## amorphous silicon oxycarbide with 9% C and no H (modelled as Si42C10O64), one H2O molecule, at one cell's lowest site, centred 2.31 Å from the nearest atom of the undisturbed glass, closest contact H to O 1.82 Å
r2SCAN+rVV10 results
remark: not checked against measurements; the glass is a bond-switching model; for the intact gas, which may also react with the glass
solution energy (from the free gas, negative if bound): -0.82 eV
zero-point correction to the solution energy: 0.14 eV

## non-crystalline Al3O3N, one H2 molecule, site of lowest insertion energy in one supercell, nearest atom of the unperturbed glass 2.54 Å from its center, tightest contact H–O 2.24 Å
PBE0-D3(BJ) on r2SCAN+rVV10 geometries results
remark: not checked against measurements; a learned potential made the glass; for the intact gas, which may also react with the glass
solution energy (from the free gas, negative if bound): -0.02 eV

## Ir_i in amorphous Ru70Ta30, seeded in the largest open-volume sites and relaxed, site-averaged
RPBE on r2SCAN geometries results
remark: not checked against measurements; a learned potential made the glass
solution energy (against bulk Ir): -0.36 eV
solution energy at the easiest hop's saddle (against bulk Ir): 1.46 eV

## Zr (space group P63/mmc), O_i defect, most favorable position, O 6-fold coordinated by Zr, with respect to O in gaseous O2
DFT-r2SCAN results
remark: this method missed its lab check on heats of solution
solution energy (without zero-point energy): -6.03 eV
solution energy (with zero-point energy): -6.01 eV

## Ti2AlC (space group P63/mmc), interstitial B, most stable site, B next to 3 Al, B taken from α-rhombohedral B
DFT-r2SCAN results
remark: not checked against measurements
solution energy (without zero-point energy): 0.24 eV

## non-crystalline SiO2, one HF molecule, site of lowest insertion energy in one supercell, nearest atom of the unperturbed glass 2.49 Å from its center, tightest contact H–O 1.60 Å
r2SCAN+rVV10 results
remark: not checked against measurements; a learned potential made the glass
solution energy (from the free gas, negative if bound): -0.51 eV
zero-point correction to the solution energy: 0.08 eV

## Ta2N (space group P-31m), Si_N defect, energetically preferred site among the inequivalent ones
PBEsol on r2SCAN geometries results
remark: not checked against measurements
solution energy (against bulk Si and N2): 5.29 eV

## Ni2Si (space group Pnma), V_Si–C complex, C coordinated by 6 Ni, vacancy formation energy included, C from CH4 releasing H2, removed Si referenced to elemental Si
RPBE on rescaled r2SCAN geometries results
remark: not checked against measurements
solution energy (without zero-point energy): 4.77 eV
solution energy (with zero-point energy from r2SCAN): 4.20 eV

## extra Zn atom in amorphous SiO2 with one OH group per six Si, in the 0 charge state, mean over the most stable site of each cell
PBEsol on r2SCAN geometries results
remark: not checked against measurements; the glass is a bond-switching model
solution energy (against bulk Zn): 0.90 eV
solution energy (against a free Zn atom): -0.68 eV

## TaSi2 (space group P6222), Pt on Si's site, rich limits set by the pure elements or spontaneous vacancies, ignoring other compounds
optB86b-vdW on r2SCAN geometries results
remark: not checked against measurements
solution energy (Ta-rich, Pt from bulk Pt): -0.29 eV
solution energy (Si-rich, Pt from bulk Pt): 0.39 eV

## an extra Au atom in amorphous WN, relaxed from the largest voids, mean over sites
RPBE on r2SCAN geometries results
remark: not checked against measurements; a learned potential made the glass; the glass settled further at some sites
solution energy (against bulk Au): 1.33 eV

## a-SiBCN (8 at.% H, Si28B24N54C8H10 supercell), one CH4 molecule, site of lowest insertion energy in one supercell, nearest atom of the unperturbed glass 3.09 Å from its center, tightest contact H–H 2.58 Å
PBE0-D3(BJ) on r2SCAN+rVV10 geometries results
remark: not checked against measurements; the glass is a bond-switching model; for the intact gas, which may also react with the glass
solution energy (from the free gas, negative if bound): -0.46 eV

## non-crystalline HfSiO4, one Ar atom, site of lowest insertion energy in one supercell, nearest atom of the unperturbed glass 3.23 Å from its center, tightest contact Ar–O 3.27 Å
rev-vdW-DF2 on r2SCAN+rVV10 geometries results
remark: not checked against measurements; a learned potential made the glass
solution energy (from the free gas, negative if bound): -0.29 eV

## an extra Co atom in amorphous Si3N4, charge 0, mean over cells' lowest sites
r2SCAN+rVV10 on r2SCAN geometries results
remark: not checked against measurements; a learned potential made the glass; the guest binds to a flaw of the glass in some cells
solution energy (against bulk Co): 1.22 eV
solution energy (against a free Co atom): -3.67 eV

## excess Ca atom dissolved in methylated organosilicate (SiCOH), one –CH3 per Si, q = +1, midgap Fermi level, mean over the most stable site in each supercell
HSE06 on r2SCAN geometries results
remark: not checked against measurements; the glass is a bond-switching model
solution energy (against a free Ca atom): -1.67 eV

## interstitial In atom in sp²-bonded a-BN, q = +1, midgap Fermi level, mean over the most stable site in each supercell
HSE06 on r2SCAN geometries results
remark: not checked against measurements; the glass is a bond-switching model; the glass settled further in some cells
solution energy (against a free In atom): -2.14 eV

## Al_i in amorphous Si4O5N2, q = +1, midgap Fermi level, mean over the most stable site in each supercell
HSE06 on r2SCAN geometries results
remark: not checked against measurements; a learned potential made the glass
solution energy (against a free Al atom): -3.42 eV

## low-k organosilicate glass (SiCOH) with a 1:1 CH3:Si ratio (Si22C22O33H66 supercell), one Ne atom, site of lowest insertion energy in one supercell, nearest atom of the unperturbed glass 2.65 Å from its center, tightest contact Ne–H 2.66 Å
PBE0-D3(BJ) on r2SCAN+rVV10 geometries results
remark: not checked against measurements; the glass is a bond-switching model
solution energy (from the free gas, negative if bound): -0.08 eV

## Sb_i in amorphous Al2O3, q = -1, midgap Fermi level, mean over the most stable site in each supercell
PBEsol on r2SCAN geometries results
remark: not checked against measurements; a learned potential made the glass
solution energy (against bulk Sb): 3.84 eV
solution energy (against a free Sb atom): 0.74 eV

## amorphous Si3N4, one H2 molecule, at one cell's lowest site, centred 2.68 Å from the nearest atom of the undisturbed glass, closest contact H to N 2.50 Å
PBE0-D3(BJ) on r2SCAN+rVV10 geometries results
remark: not checked against measurements; a learned potential made the glass; for the intact gas, which may also react with the glass
solution energy (from the free gas, negative if bound): -0.06 eV

## an extra Ga atom in amorphous Si4O5N2, charge +1, Fermi level at mid-gap, mean over cells' lowest sites
DD-PBE0 on r2SCAN geometries results
remark: not checked against measurements; a learned potential made the glass
solution energy (against a free Ga atom): -2.08 eV

## Mo2N (space group I41/amd), Ti_Mo defect, Δμ_i ≤ 0 and vacancy E_f ≥ 0 as the only bounds on the rich limits, no limits from other compounds
optB86b-vdW on r2SCAN geometries results
remark: not checked against measurements; the host's order may not be its lowest; the perfect host can distort, which makes this less sure; may not be converged with the cell's size
solution energy (Mo-rich, Ti from bulk Ti): -2.62 eV
solution energy (N-rich, Ti from bulk Ti): -2.88 eV

## amorphous hydrogenated silicon nitride (SiN:H) with 20 atomic percent hydrogen (simulation cell Si44N62H26), one H2 molecule, site of lowest insertion energy in one supercell, nearest atom of the unperturbed glass 2.2 Å from its center, tightest contact H–H 2.15 Å
rev-vdW-DF2 on r2SCAN+rVV10 geometries results
remark: not checked against measurements; the glass is a bond-switching model
solution energy (from the free gas, negative if bound): 0.04 eV

## NbN (space group P-6m2), Co on Nb's site
RPBE on r2SCAN geometries results
remark: not checked against measurements
solution energy (against bulk Co and bulk Nb): 3.24 eV